{"formula": "Ti(NMe2)4 adsorbed on chlorinated rutile TiO2(110), with 2.6 terminal Cl and 2.6 bridging Cl per nm²", "case": "coverage 0.87 per nm², intact", "xc": "r2SCAN+rVV10", "remark": "the gap nearly closes, so it's sensitive to the cell and method", "shortest bond from adsorbate H to surface Ti [Å]": 2.54, "largest change in Ti-N bond length on adsorption [Å]": 0.066}